[DFT (PBEsol)] Ge(1 0 0) surface (P43212, No. 96), H-capped slab of thickness 5.9 Å: CBM depth below vacuum = 3.87 eV
[r2SCAN meta-GGA] cadmium mercury zinc selenide CdHg2Zn2Se5 (Imm2, No. 44), (0 1 0) surface, film thickness 8.3 Å: CBM depth below vacuum = 4.45 eV
[HSE06 hybrid DFT] Ga6PAs5 (C2), (100) surface, 11.9 Å film: CBM depth below vacuum = 3.83 eV
[HSE06 hybrid DFT] Rb2NaZrOF5(1 0 0) surface (I4mm, No. 107), film thickness 6.1 Å: CBM depth below vacuum = 1.49 eV
[r²SCAN+D3(BJ)-ATM] Mg2ZnN2 (I4/mmm), (110) surface, 8.8 Å film: CBM depth below vacuum = 3.20 eV
[DFT-LDA] Ba2TeH2(1 0 0) surface (I4/mmm, No. 139), film thickness 13.0 Å: CBM depth below vacuum = 2.07 eV
[r2SCAN meta-GGA] TiGeO4(1 0 0) surface (I-4m2, No. 119), film thickness 3.7 Å: CBM depth below vacuum = 4.48 eV
[MS2] MgCdTe2 (Pmn21), (110) surface, 11.9 Å film: CBM depth below vacuum = 3.57 eV
[r2SCAN meta-GGA] Sr2ZrO4 (Pbam), (010) surface, 15.3 Å film: CBM depth below vacuum = 0.98 eV
[SCAN+rVV10] lithium bismuth fluoride LiBiF4 (I41/a, No. 88), (1 0 1) surface, film thickness 4.8 Å: CBM depth below vacuum = 1.99 eV
[r2SCAN meta-GGA] scandium aluminum oxide ScAlO3 (P21/m, No. 11), (0 1 0) surface, film thickness 6.5 Å: CBM depth below vacuum = 1.48 eV
[HISS] ZrNbNO3(1 0 0) surface (P21, No. 4), film thickness 5.0 Å: CBM depth below vacuum = 4.19 eV
[r2SCAN meta-GGA] K4BeP2 (R-3m), (11-20) surface, 8.3 Å film: CBM depth below vacuum = 2.11 eV
[PBEsol+D3(BJ)] sodium silver carbide NaAgC2 (P4/mmm, No. 123), (1 1 0) surface, film thickness 13.1 Å: CBM depth below vacuum = 3.86 eV
[HSEsol] ordered Mg0.5Cd0.5O(0 1 0) surface (Pmmn, No. 59), film thickness 6.7 Å: CBM depth below vacuum = 3.12 eV
[HLE17] magnesium zinc oxide Mg2ZnO3, (001) thin film, ~13 Å thick ({100} of the parent cubic lattice): CBM depth below vacuum = 3.69 eV